Simulation summary

1. (AsClF₂)(AsCl₂F) (space group #1): r²SCAN calculated Eg 4.75 eV
2. Zn₂MnO₃ (space group #36): HSE calculated Eg 1.99 eV
3. CoPS (space group P213): HSE calculated Eg 2.08 eV; vs measured: CoPS (pyrite-type derivative, tetragonal): band gap = 0.4 eV (298 K)
4. BaFe₃O₆ (space group #63): r2SCAN+rVV10 calculated Eg 0.90 eV
5. Cs₂Tl₃Zn₂F₉ (space group #139): HSE calculated Eg 4.99 eV
6. Zr₂Sn₂Se₅S (space group #31): HSE06+D3 calculated Eg 1.05 eV
7. Ra₂HgWO₆ (space group #225): DD-r2SCANH with spin-orbit coupling calculated Eg 4.10 eV
8. RbGdO₂ (space group #227): GGA-PBE calculated Eg 2.91 eV
9. SrCa₃S₄ (space group #12): HSEsol calculated Eg 3.24 eV
10. CsTlCd₂Br₆ (space group #1), spin polarisation off: r²SCAN calculated Eg 3.61 eV
11. Ba2PbWO6 (space group I4/m): HSE calculated Eg 3.14 eV
12. CsK₂AuO₂ (space group #62): r²SCAN calculated Eg 2.56 eV
13. NbNS₄ (space group #2): r2SCAN+rVV10 calculated Eg 0.96 eV
14. Sr₂HfZrO₆ (space group #225): r2SCANh calculated Eg 4.97 eV
15. GdIr4B (space group P6/mmm): r²SCAN calculated Eg 0.00 eV
16. Lu₂SbS₃I₃ (space group #11): r2SCAN+D4 calculated Eg 1.84 eV
17. Ca₂CrReO₆ (space group #225): r²SCAN calculated Eg 0.00 eV
18. PbHSBr (space group C2/m): HSE calculated Eg 2.86 eV
19. LuB₃O₆ (space group #72): GW (G0W0 from r2SCAN) calculated Eg 8.00 eV
20. NaHg₂O₂I (space group #66): HSE calculated Eg 2.50 eV
21. Cs2ZrF6 (space group R-3m): HSE calculated Eg 9.23 eV
22. USb₂O₆ (space group #36): HSE calculated Eg 3.01 eV
23. RbLiSiP₂ (space group #67): GW (G0W0 from r2SCAN) calculated Eg 2.27 eV
24. Ta₃Mn₃C (space group #162): r²SCAN calculated Eg 0.00 eV
25. Sr₂GaTaO₆ (strontium gallium tantalate) (space group #87), start: r²SCAN: GW (G0W0 from r2SCAN) calculated Eg 6.30 eV
26. CsB₂F₇ (space group #44): GGA-PBE calculated Eg 7.58 eV
27. MgAl2H8 (space group C2): HSE calculated Eg 4.39 eV
28. BaSrScNbO6 (space group R3): HSE calculated Eg 4.45 eV
29. Ta₂Ni₃Ge (space group #194): r²SCAN calculated Eg 0.00 eV
30. Pd₂IBrCl₂ (space group #7): HSE calculated Eg 1.48 eV
31. Na₃H₂(BH₄) (space group #9): r²SCAN calculated Eg 4.71 eV
32. NaBa₂NpO₆ (space group #225): HSE calculated Eg 3.15 eV